Computed values

interstitial O in amorphous InGaZnO4, at a site where it rests at charge 0 as a peroxide ion, with O bonded to Ga at 1.91 Å, In at 2.13 Å, and O bonded to In at 2.19 Å, In at 2.33 Å; HISS (remark: a learned potential made the glass; not checked against measurements, and a related check on crystals missed; a single hole may be bound too weakly; one site in one model); transition level below conduction band (0/-1): 0.94 eV; transition level above valence band (0/-1): 2.51 eV